First-principles data

1. orthorhombic Cs2AgTaTe4 (cesium silver tantalum telluride) (Fddd): HSE06 calculated lowest direct bandgap 2.34 eV, calculated E_gap with SO coupling 2.09 eV
2. LiB6N4 (P-3m1): r²SCAN ΔH_f -0.88 eV atom⁻¹
3. TaIn (P4/nmm), no spin: r²SCAN ΔH_f 0.22 eV atom⁻¹
4. thenardite (anhydrous sodium sulfate), (010) slab: r2SCAN+rVV10 VBM depth below vacuum (semi-local functional) 7.40 eV, EA (semi-local DFT) 1.42 eV
5. M'-yttrium orthotantalate(010) slab (P2/c): r²SCAN surface energy σ 0.81 J/m2
6. cubic MoO3 (molybdic oxide) (P2_13): r²SCAN ΔH_f -2.04 eV atom⁻¹ [measured: MoO3 (Pnma): formation enthalpy = -180 kcal/mol]
7. V4Rh16Zn19Ge (Pm), (001) surface: learned potential, on a structure that it relaxed and DFT didn't MLIP adsorption energy of H (MLIP-relaxed structure, no DFT relaxation) -0.31 eV, CO adsorption energy from a machine learning potential (structure relaxed with that potential, not DFT) -0.27 eV, MLIP adsorption energy of H relative to that of CO (MLIP-relaxed structure, no DFT relaxation) -0.04 eV
8. GaAlTe2 (Cm): r2SCAN+rVV10 magnetization M 0.00 μB per atom
9. jeppeite (potassium hexatitanate): HSE06 calculated VBM–CBM gap 4.50 eV [measured: band gap = 3.5 eV (powder)]
10. monoclinic V5S9 (vanadium sulfide) (C2/m): r²SCAN volume 18.0 A^3/atom
11. tetragonal ordered ZnSe0.2S0.8(210) slab (I-4): r2SCAN+rVV10 VBM depth below vacuum (semi-local functional) 6.25 eV, EA (semi-local DFT) 3.73 eV
12. tetragonal HfSn4O6 (hafnium tin oxide) (P-42_1c): r²SCAN magnetization M 0.00 μB per atom
13. orthorhombic GaNi3Ge2Si3(132) slab (Imm2), treated as non-magnetic: r²SCAN surface energy σ 1.20 J/m2
14. LaAsP4 (P21/m): HSE06 calculated lowest direct bandgap 1.40 eV, calculated E_gap with SO coupling 0.63 eV
15. orthorhombic Ti2CuAuSi2 (titanium copper gold silicide) (Pmc2_1), (130) slab: r²SCAN work function Φ 4.42 eV
16. Mg6VO8 (Fm-3m): r2SCAN+U ΔH_f -2.92 eV atom⁻¹
17. BiScS3 (Pnma): HSE06+D3 calculated VBM–CBM gap 2.12 eV
18. HfSbN (R-3m): r²SCAN magnetization M 0.00 μB per atom
19. trigonal K-Co-Ni compound KCo26Ni (P-3): r²SCAN maximum local moment m_max 1.98 Bohr magnetons, μ_0M_s 1.58 T, magnitude of the spin polarization at the Fermi level 61 %, energy by which FM order is favored over the best competing order 18 meV per magnetic atom
20. rhombohedral Tl4RhRu3O14 (thallium rhodium ruthenium oxide) (R-3m): r²SCAN net magnetization after relaxing the spin orientations 0.00 T, energy of the FM state above the lowest magnetic order (collinear or noncollinear) 20 meV per magnetic atom
21. rhombohedral Ce3Y5O13 (cerium yttrium oxide) (R-3), (40-41) slab: PET-MAD, on structures that it relaxed and DFT didn't (remark: on (40−41), C next to Y, H to O) MLIP energy of adjacent coadsorbed CH4 fragments (MLIP-relaxed structures) 0.26 eV
22. orthorhombic K2MnSO4F3 (Pbcn): r2SCAN+U magnetization M 0.00 μB per atom
23. monoclinic AuZn8Sb16F63 (Cm): rev-vdW-DF2 density ρ 4.89 g/cm^3, energy relative to competing phases 39 meV atom⁻¹
24. orthorhombic Cu8RuV7O32 (copper ruthenium vanadium oxide) (Cmm2): r2SCAN+U+rVV10 volume 10.7 A^3/atom
25. In2GaN3 (P61): r²SCAN magnetization M 0.00 μB per atom
26. orthorhombic Zn2PBr (Pna2_1): HSE06 magnetization M 0.00 μB per atom
27. monoclinic ordered In0.8Al0.2N (P2_1): r²SCAN bulk modulus B 153 GPa
28. monoclinic In14Sr8LiSbSe16S16 (Pm): HSEsol magnetization M 0.00 μB per atom
29. hexagonal WTeSe (P6_3mc): r2SCAN+rVV10 modulus of rigidity (G) 36 GPa, modulus of elasticity 86 GPa
30. Mg4AlTi7O16 (P-1): r2SCAN+U density ρ 3.86 g/cm^3, energy relative to competing phases 10 meV atom⁻¹
31. Zr4VN (C2/c), neutral Zr vacancy: r²SCAN E_f(V_X) for the least electronegative element X 2.66 eV, net magnetic moment of the vacancy supercell relative to the pristine supercell 0.12 Bohr magnetons
32. trigonal Hf2Zr2C3Bi2(0001) slab (P-3m1), slab: large: the study of adsorption in BEEF-vdW (on RPBE's structures) σ_BEEF-vdW(ΔE_ads(O)) 0.26 eV